Simulation summary

Crystal & Case & Functional & Result \\
\hline
reactant complex of the gas-phase reaction MoH2Cp2 + Si(NH2)3 → MoHCp2 + SiH(NH2)3 & doublet; second reactant: a molecular model of a K centre, which is a threefold Si with an unpaired electron; surface modeled: silicon nitride & ωB97X-D3(BJ) & Mo–H distance (bond broken in the reaction) 1.69 Å; Mayer bond order of the Mo–H bond broken in the reaction 0.67; silicon–hydrogen distance for the bond that the reaction forms 1.92 Å; Si-H Mayer bond order (bond formed by the reaction) 0.26 \\
gaseous MoHF5⁺ & doublet, rearranged, cation of: pentafluorohydridomolybdenum & ωB97X-D3(BJ) & Mo–H distance 2.972 Å; shortest molybdenum–fluorine distance 1.768 Å \\
gas-phase ligand exchange Mo(CH2CHCH2)Cp(CO)2 + AlH3 → MoH(CH2CHCH2)(CO)2 + AlH2Cp & - & ωB97X-D3(BJ) & Mo–H internuclear separation for the new bond in the first-listed product 1.75 Å; Mo–H Mayer bond order in the first product (new bond) 0.87; q_Hirshfeld(Mo) in product 1 0.45 e; new Al–C bond length in the second product 2.23 Å; Mayer bond order between the newly bonded Al and C atoms in the second product 1.88; Hirshfeld charge of the aluminum atom in the second product 0.40 e \\
product complex of the gas-phase ligand exchange MoH2Cp2 + BCl3 → MoHCp2Cl + BHCl2 & singlet & ωB97X-D3(BJ) & Mo–H distance (bond broken in the reaction) 4.71 Å; Mayer bond order of the Mo–H bond broken in the reaction 0.00; B–Cl distance (bond broken in the reaction) 1.99 Å; Mayer bond order of the B–Cl bond broken in the reaction 0.73; molybdenum–chlorine distance for the bond that the reaction forms 2.49 Å; Mo-Cl Mayer bond order (bond formed by the reaction) 0.62 \\